DFT results

- NaPtPO4 (I4/mcm, No. 140): LDA calculated electronic band gap 1.99 eV
- Pb4CdS3Se2 (I4mm, No. 107), +2.25% biaxial strain in the (110) plane: HSE06 calculated electronic band gap 0.89 eV
- Cs2Ag2SeTe (P4mm, No. 99): vdW-DF calculated electronic band gap 0.89 eV
- Tl2CdSnTe3Se (Cm, No. 8): HISS+SOC calculated electronic band gap 0.00 eV
- Cs2CoCl4F2 (I4/mmm, No. 139): WC calculated electronic band gap 0.00 eV
- Ga2AlN2As (P3m1, No. 156), at 4 GPa: HSE06 calculated electronic band gap 0.00 eV
- NaLuPo2 (R-3m, No. 166), +0.8% uniaxial strain along [11-20]: TASK calculated electronic band gap 2.24 eV
- In2Ti2O7 (C2/m): DD-RSH-CAM calculated electronic band gap 6.16 eV
- NiAs-type BaO, -2% biaxial strain in the (11-20) plane: HSE06 calculated electronic band gap 3.79 eV; vs experiment: unstrained BaO (Fm-3m): band gap 4.2 eV (single crystal)
- CdAlF6 (R-3): HSE06 calculated electronic band gap 0.00 eV
- InAl2P2N (Imm2): CAM-B3LYP calculated electronic band gap 4.60 eV
- In4AlAs4Sb (R3m, No. 160), +0.75% shear strain between [1-100] and [11-20]: LDA calculated electronic band gap 0.00 eV
- IrRhZnSn (F-43m, No. 216): r2SCAN+rVV10+SOC calculated electronic band gap 0.00 eV
- Pb2TiF8 (C2/m, No. 12), on the lattice of Sn2TiF8: rVV10 calculated electronic band gap 2.87 eV
- InAl5N4As2 (R3, No. 146): HSE06 calculated electronic band gap 1.43 eV
- ZnPSe2S (P-1, No. 2): evGW0@PBEsol calculated electronic band gap 2.69 eV
- In3BN2P2 (P-4m2): HISS calculated electronic band gap 0.00 eV
- La2Ag2O5 (C2/m, No. 12): HSE12s calculated electronic band gap 0.00 eV
- Cd5HgSe4Te2 (P3m1, No. 156), +4.5% uniaxial strain along [11-20], other dimensions held: r2SCAN+rVV10+SOC calculated electronic band gap 0.00 eV
- stannite Cu2CdSiTe4 (I-42m, No. 121): optB88-vdW (remark: doubtful: the gap is so narrow that the bands may be crossed or inverted) calculated electronic band gap 0.09 eV
- CuAuSn8 (C222, No. 21): GGA-PBEsol calculated electronic band gap 0.00 eV
- InGaAl2N4 (R3m, No. 160), -3.6% biaxial strain in the (0001) plane, other dimensions held: GGA-PBEsol calculated electronic band gap 0.97 eV
- Cs3RbAu2Bi2 (Pm, No. 6): revM11 calculated electronic band gap 4.74 eV
- Ga2Al3As2Sb3 (R3m), at 1.5 GPa: r2SCAN+SOC calculated electronic band gap 0.70 eV